According to r2SCAN+rVV10, a supported Ag_2 cluster on a single layer of WS2 (energetically best arrangement flat on the substrate) has a d_min(Ag-Ag) in the cluster of 2.58 Å, a nearest-neighbor distance to a surface S atom of 2.70 Å, a total Bader charge of the cluster of 0.23 e, a net Hirshfeld spin moment of the cluster of 0.0 μB and a binding energy of the cluster to the surface, relative to the free cluster in the same frozen geometry (positive if bound) of 0.82 eV.

According to r²SCAN, interstitial Cl in ScAl7N8 (Cm) (an ordered alloy) (remark: the guest may have taken a host atom's site; this charge state isn't settled) has a nearest-neighbor Cl-Al distance (charge state +3) of 2.28 Å.

At the transition-state theory on PBEsol with r2SCAN+rVV10's prefactor level, Ag_1 on Ru(0001) (remark: the same calculation in r2SCAN+rVV10 missed its lab check on barriers; only a scale, as the barrier is under 3 kT) shows a hopping rate per path in the easiest direction at 25 °C of 6.1e+10 s⁻¹, a hopping rate per path in the easiest direction at 100 °C of 1.1e+11 s⁻¹, a hopping rate per path in the easiest direction at 250 °C of 2.2e+11 s⁻¹ and a hopping rate per path in the easiest direction at 400 °C of 3.1e+11 s⁻¹.

According to r2SCAN+rVV10, HBr adsorbed on clean Si(100)-p(2×2) with tilted dimers, 0.8 molecules nm⁻² (simulation cell with a 1.18 nm² cross-section parallel to the surface) (remark: from a provisional projection) has a Br-Si ICOHP (avg.), added Br attached to 1 Si of -6.18 eV and an average Br–Si ICOBI of added Br atoms coordinated to 1 Si of 0.90.